DFT results

According to r2SCAN+D3(BJ)-ATM, YZnAsO [R-3m, rhombohedral] has a direction-averaged hole mass m_h (harmonic mean) of 0.310 m0.
At the GGA-PBEsol level, ordered AgAlS0.5Te1.5 [C2, monoclinic] shows a direction-averaged hole mass m_h (harmonic mean) of 0.267 m0, a G_H of 18.04 GPa, an isotropic Young's modulus in the Voigt–Reuss–Hill (VRH) scheme of 48.67 GPa, a highest Γ-point phonon frequency of the simulation cell of 390.6 cm⁻¹, a Poisson's ratio (Voigt–Reuss–Hill average) of 0.349 and a polycrystalline longitudinal sound velocity of 3.864 km/s.